| Compound | Space group | Case | Functional | Remark | Migration energy E$_m$ along [001] excluding zero-point energy [eV] | Migration energy E$_m$ along [001] including zero-point energy [eV] |
|---|---|---|---|---|---|---|
| TaN | No. 189 | migration of the sulfur interstitial, host N pushed off its site and replaced by S in the relaxed initial state | r²SCAN | not checked against measurements; the small cell strains the interstitial, raising its energy; the small cell strains the saddle, raising its energy; a lower path may have been missed | 4.68 | 4.65 |